HSE06 predicts that orthorhombic YZr2Ge4 in Immm, #71 has a calculated energy band gap of 0.00 eV.
PBEsol predicts that monoclinic In3PbBi in P2_1/m, #11 (remark: without LO-TO splitting) has an ω_max(Γ) of 99 1/cm.
r2SCAN gives orthorhombic ZrRu6Si5 in Cmmm, #65 a volume of 13.1 Å3/atom.
r²SCAN+D3(BJ) gives trigonal Hf2Sn3S4Se6 in P3m1, #156 (-1.5% equibiaxial strain in (0001)) a harmonic mean of the directional hole effective masses of 0.284 m₀, a strain-induced change in total energy of 5.613 meV atom⁻¹ and a mean in-plane stress (negative in compression) of -2.438 GPa.
optB88-vdW gives HfZr2TaSe8 in P2/m a formation energy per atom of -1.28 eV per atom.
MS-B86bl predicts that tetragonal Sn3SeTe2 in I4/mmm, #139 has a volume of 30.4 Å3/atom.
HSEsol+SOC predicts that tetragonal Sc5Ru4In in P4/mmm, #123 has a volume of 17.0 Å3/atom.
HSE06 predicts that trigonal IrCo4Ni3 in P3m1, #156 has a volume of 12.2 Å3/atom.
Measurements on Ar (solid, Fm-3m) find an electron mass of 0.45 m_e (from Wannier series of methyl iodide impurity, impurity absorption spectra). MS1 gives hcp Ar a conduction-band effective mass of 0.62 m₀.
PET-OMat-S (machine-learned potential) predicts that rhombohedral Zn3InAlS6 in R3, #146 has a volume of 22.2 Å3/atom.
SOGGA gives orthorhombic Ga5Al2N7 in Imm2, #44 (Imm2 ordering, 43% unlike pairs) (remark: doubtful: it includes the strain energy of another functional's geometry) a total energy minus that of the Imm2 configuration in which 29% of pairs are unlike of -0.478 meV atom⁻¹.
r2SCAN predicts that hexagonal VRu3 in P6_3/mmc, #194 has a volume of 13.5 Å3/atom.
HSE06 predicts that PbBi3Fe3TiO12 in R3 has a D_calc of 8.128 g/cm³, a ⟨dNN⟩ of 1.990 Å, a lattice constant a of 5.596 Å, a lattice parameter c of 28.06 Å and an average distance from the Pb site to its 12 nearest neighbors of 2.869 Å.
r²SCAN+D3(BJ) gives hexagonal CeHI2 in P6_3/mmc, #194 a formation energy per atom of -1.51 eV per atom.
r2SCAN gives monoclinic ordered SrMg0.5Cd1.5 in Cm, #8 (in the Sr2MgAl3 lattice) a calculated energy band gap of 0.00 eV.
r2SCAN predicts that tetragonal Cd3Lu4Ga in P4/mmm, #123 has a D_calc of 9.805 g/cm³, a ⟨dNN⟩ of 3.107 Å, a lattice constant a of 3.600 Å, a lattice parameter c of 14.46 Å and an average distance from the Cd site to its first coordination shell of 3.302 Å.